With mBJ, we obtain for Cs2CaCdP2 (P-4m2) a theoretical Eg^dir of 1.952 eV.
With HISS, we obtain for Sr2CN2F2 (P-3m1) (uniaxial strain ε = -0.5% along [1-100]) a theoretical Eg^dir of 5.591 eV, a strain energy per atom of 0.097 meV per atom and a uniaxial normal stress (compression negative) of -0.369 GPa.
With hybrid DFT (HSE06), we obtain for Mg4Cu4As3P (I4mm) a ΔHf of -0.5 eV per atom.
Calculations on WRu4Al3 (I4/mmm) with hybrid DFT (HSE06) (remark: without LO-TO splitting) yield a highest optical phonon frequency at Γ of 384 1/cm.
With DFT (PBEsol), we obtain for Ga2NP (P3m1) (ε_biax = +1.2% in the (10-10) plane) a cell volume per atom of 16 A^3/atom.
With rMS-RPBEl, we obtain for PdCu (R-3m) an average DOS within approximately ±0.4 eV of the Fermi level of 0.589 states/eV per atom and a relative energy E_rel vs. the CsCl-type polymorph of 24.19 meV per atom.
Calculations on Pd2Te2IBr3 (Pm) with HISS+SOC yield a theoretical Eg^dir of 0.968 eV.
With hybrid DFT (HSE06), we obtain for Zr3AgZn2 (P4/mmm) (ε_biax = -0.8% in the (001) plane) a cell volume per atom of 19 A^3/atom.
Calculations on Y2ZnAl (Fm-3m) with HSEsol yield a theoretical electronic band gap of 0.0 eV.
Calculations on Na2LiSbSe4 (I-4) with DFT-LDA (remark: doubtful: it relaxed to a cell whose proportions differ from the given one's by over 8%; without LO-TO splitting) yield a highest optical phonon frequency at Γ of 385 1/cm.
With DFT (r2SCAN), we obtain for Cu2AlGa3O8 (R-3m) a cell volume per atom of 10 A^3/atom.
With hybrid DFT (HSE06), we obtain for CrGaNbVO8 (Cm) a theoretical electronic band gap of 4.1 eV.
Calculations on Zr2InN MAX phase with r2SCAN+rVV10 yield an average DOS within approximately ±0.2 eV of the Fermi level of 0.398 states/eV per atom.
With r2SCAN+rVV10, we obtain for TaPt2S2Se4 (P3m1) a ΔHf of -0.6 eV per atom.
Calculations on Zn2CoNi (C2/m) with DFT (PBEsol) yield a lowest ω_opt(Γ) (< 0 if imaginary) of 130.1 1/cm.
With HSE12, we obtain for TiAgCu4 (F-43m) an average DOS within approximately ±0.2 eV of the Fermi level of 0.423 states/eV per atom.
With DFT (PBEsol), we obtain for FrLuSe2 (R-3m) an εs of 14.
With optPBE-vdW, we obtain for TaNiGa (I4mm) an average DOS within approximately ±0.2 eV of the Fermi level of 0.539 states/eV per atom, a mean Fermi velocity ⟨vF⟩ of 4.595 10⁵ m/s, a ħω_p (directional average) of 4.828 eV, a basal-plane Drude plasma energy ħω_p of 4.758 eV, a bare c-axis plasma frequency ωp,c of 4.964 eV and a (ρλ)_avg over directions of 10.95 10⁻¹⁶ Ω m².
Calculations on PdCu2Ag (P4/mmm) with DFT (r2SCAN) yield a lowest ω_opt(Γ) (< 0 if imaginary) of 110.9 1/cm.
With DFT (r2SCAN), we obtain for Sr2ZnCdO2Se2 (Cm) (constrained to the Sr2ZnCdO2Te2 lattice) (remark: without LO-TO splitting) a highest optical phonon frequency at Γ of 469 1/cm.
Calculations on Sb2SO6 (C2/c) (ε_biax = -1.5% in the (010) plane) with PET-MAD-S 1.6 (machine-learned potential) yield a strain energy per atom of 1.059 meV per atom and an average in-plane stress (tensile positive) of -0.809 GPa.
With SevenNet-0 (machine-learned potential), we obtain for ordered Sc0.5In0.5N (P4/nmm) (remark: without LO-TO splitting) a highest optical phonon frequency at Γ of 484 1/cm.
Calculations on ordered ZnSe0.75Te0.25 (R3m) with WC yield a theoretical electronic band gap of 0.3 eV.
Calculations on ZrTiPtSe6 (P3m1) with BEEF-vdW yield a ΔHf of -0.9 eV per atom.
With MACE-MPA-0 (machine-learned potential), we obtain for Cu2GeSSe2 (Cmc21) (ε_biax = +1.2% in the (010) plane) (remark: without LO-TO splitting) a highest optical phonon frequency at Γ of 287 1/cm.
With hybrid DFT (HSE06), we obtain for WVTe4 (P-6m2) an effective mass of electrons of 1.52 m₀.
Calculations on LaYPd2 (P4/mmm) with r2SCAN+SOC yield a cell volume per atom of 23 A^3/atom.
Calculations on CsMg2Cd2P3 (P4mm) with PET-OMat-S (machine-learned potential) (remark: without LO-TO splitting) yield a highest optical phonon frequency at Γ of 334 1/cm.
With hybrid DFT (HSE06), we obtain for ordered Cd0.8Hg0.2Se (R3m) (at p = 2 GPa) a cell volume per atom of 28 A^3/atom.
With DFT (PBEsol), we obtain for Bi2OSe2 (Cmc21) a ΔHf of -0.6 eV per atom.
With DFT (PBEsol), we obtain for Zn9Li (P4/mmm) (remark: without LO-TO splitting) a highest optical phonon frequency at Γ of 334 1/cm.
Calculations on LaZnN (P42/mmc) (on the lattice of LaNiN) with DFT (r2SCAN) yield an average distance from each atom to its closest neighbor of 2.092 Å and a mean distance between the zinc site and the 2 closest atoms of 1.845 Å.